1. a-InGaZnO4 (low density, 4.75 g/cc), O atom (bonded to 1 Ga and 3 Zn; 3.02 Å from the defect) at interstitial H (charge -1; as H on metal; nearest metals Ga at 1.6 Å, Zn at 2.1 Å, Ga at 3.2 Å, Zn at 3.4 Å and In at 3.7 Å): r2SCAN (remark: not checked against measurements; a learned potential made the glass; usually not the lowest form at this charge; without the cell's charged background, about 0.2 eV higher per unit of positive charge; with the core hole its sign may differ) initial-state O 1s binding-energy shift (relative to its element's mean in the defect-free film) -0.60 eV, initial-state O 1s binding-energy shift (relative to the same atom without the defect) -0.09 eV
2. amorphous In-Ga oxide (In:Ga = 3:1), O atom (bonded to 3 In and 1 Ga; 3.07 Å from the defect) at interstitial H (charge -1; as a hydroxyl; nearest metals In at 2.6 Å, In at 2.6 Å, In at 2.7 Å, Ga at 2.8 Å and Ga at 2.9 Å): r2SCAN (remark: not checked against measurements; a learned potential made the glass; it may ionize in a larger cell; metals trap two of the electrons, and in HSE06 such forms are almost never as stable as charge +1; without the cell's charged background, about 0.2 eV higher per unit of positive charge; with the core hole its sign may differ) initial-state O 1s binding-energy shift (relative to its element's mean in the defect-free film) 0.35 eV, initial-state O 1s binding-energy shift (relative to the same atom without the defect) -0.17 eV